Simulation summary

compound; space group; system; functional; remark; result; experiment
MgZnO2; Pmc21; -; PBEsol+D3(BJ); -; ΔE vs. Cm order -1.684 meV atom⁻¹; -
Pb3CdSeTe3; Pmmm; uniaxially strained by -3.6% along [010]; DFT-LDA; -; calculated bandgap 0.00 eV; -
Mg4GeSiO8; P3m1; -; DFT (PBEsol); -; "directionally averaged hole effective mass (harmonic mean) 3.572 m_e; GH 65.71 GPa; aggregate Young's modulus Y (VRH) 166.2 GPa; elastic constant C11 174.5 GPa; elastic constant C12 76.50 GPa"; -
SrMgBr4; R-3m; -; DFT-LDA; -; electron effective mass m* 0.28 m_e; -
Zn3SeTe2; Imm2; -; DFT-LDA; without LO-TO splitting; highest optical phonon frequency at Γ 230 cm⁻¹; -
fcc Ti; -; -; PET-OMat-S (machine-learned potential); -; "GH 34.29 GPa; aggregate Young's modulus Y (VRH) 90.74 GPa; elastic constant C11 116.0 GPa; elastic constant C12 70.13 GPa; elastic constant C44 44.88 GPa"; "Ti (P63/mmc): shear modulus 44.8 GPa (99.0% Ti); Ti (hcp, P63/mmc): Young's modulus 120 GPa"
ZrSnS4; -; freestanding sheet; r2SCAN meta-GGA; -; CBM depth below vacuum 6.31 eV; -
Sr2ZrNbO6; P4/mmm; -; DFT (PBE); -; "theoretical density 5.412 g/cm3; average nearest-neighbor distance 2.210 Å; cell length a 5.825 Å; c-axis lattice parameter 4.118 Å; average Nb-site bond length (6 nearest neighbors) 2.033 Å"; -
Hg4Sn2S5Te; P3m1; -; DFT (PBE); -; density of electronic states g(E) within roughly 0.4 eV on either side of the Fermi level 0.264 states/eV per atom; -
Er2YCo; Pnma; -; DFT (PBE); 4f levels left out; calculated E_CBM − E_VBM over the mesh k-points only (may exceed the true Eg, taken as 0 if below 0.1 eV) 0.00 eV; -
Bi2SbGaTe6; Cm; -0.75% (100) biaxial strain; DFT-LDA; doubtful; density of electronic states g(E) within roughly 0.2 eV on either side of the Fermi level 0.154 states/eV per atom; -
Li4AsH; I41/a; -; PET-MAD-S 1.6 (machine-learned potential); -; K0 27 GPa; -